Simulation summary

subsurface interstitial H under the Si-terminated Mo3Si(110) surface, the most weakly bound atom of an adsorbed layer of 10.3 H atoms/nm² (7 per cell), with the others left on the surface, most stable site 2.15 to 4.3 Å deep | rev-vdW-DF2 (remark: this method missed its lab check on pure metals) | ΔE vs. H(ads): 1.07 eV
subsurface H interstitial in Mo(111), H adlayer at 15.5 at./nm² (8 at./cell), most weakly held atom buried at its energetically preferred site no more than 2.15 Å down, rest of the layer still on the surface | rev-vdW-DF2 (remark: this method missed its lab check on pure metals) | ΔE vs. H(ads): 0.73 eV
subsurface H interstitial in W(110), least strongly bound atom of the H adlayer (10.5 nm⁻², 6 per cell), lowest-energy site at a depth of 2.15 to 4.3 Å, other adatoms remaining on the surface | rev-vdW-DF2 (remark: this method missed its lab check on pure metals) | ΔE vs. H(ads): 1.59 eV
subsurface interstitial H under the TiN(100) surface, 1.4 H atoms/nm², most stable site 2.15 to 4.3 Å deep | r²SCAN+rVV10 on rescaled rev-vdW-DF2 geometries (remark: the same calculation in rev-vdW-DF2 missed its lab check on pure metals; reference state: run without spin, though it may be magnetic) | ΔE vs. H(ads): 2.25 eV